DFT results

Within PBE, a (100) slab of orthorhombic platinum monogermanide (11.6 Å film) is found to have a surface energy of 1.26 J/m².
A (110) slab of V2Nb4C3 [C2/m] (6.0 Å film) was studied in r2SCAN (remark: doubtful: it includes the strain energy of another functional's geometry), where its surface energy equals 3.21 J/m².
The (11-20) surface of SnSi2CGe2 [P3m1] (5.7 Å film) was studied in MACE-MPA-0 (machine-learned potential) (remark: doubtful: the cell's symmetry or starting geometry may have kept it from a lower structure), where its surface energy equals 0.90 J/m².
The (100) surface of OsRuAl4 [C2/m] (12.5 Å film) was studied in PET-MAD-S 1.6+D3(BJ) (machine-learned potential), where its surface energy equals 2.14 J/m².
Within LDA, a (10-10) slab of AlInO3 [P6_3/mmc] (5.6 Å film) (remark: doubtful: it includes the strain energy of another functional's geometry) is found to have a surface energy of 1.10 J/m².
Within SevenNet-l3i5 (machine-learned potential), the (11-20) surface of Al2PAs [R3m] (7.9 Å film) is found to have a surface energy of 0.77 J/m².
A (111) slab of RuGe2 [Fm-3m] (10.2 Å film) was studied in MACE-MPA-0 (machine-learned potential), where its surface energy equals 0.58 J/m².
Within LDA, a (10-10) slab of K2ClBr [R-3m] (7.6 Å film) is found to have a surface energy of 0.41 J/m².
Within PBE, a (10-10) slab of Hf3CN2 [P-3m1] (5.5 Å film) (remark: doubtful: it includes the strain energy of another functional's geometry) is found to have a surface energy of 2.89 J/m².
Within LAK, a (10-10) slab of Sn3SSe2 [P-3m1] (7.2 Å film) (remark: doubtful: it includes the strain energy of another functional's geometry) is found to have a surface energy of -0.03 J/m².
A (010) slab of InScYN3 [Imm2] (9.5 Å film) was studied in MACE-MPA-0 (machine-learned potential), where its surface energy equals 0.97 J/m².
Within PET-OMat-S (machine-learned potential), a (11-20) slab of HgGeNAs [P3m1] (7.7 Å film) is found to have a surface energy of 0.30 J/m².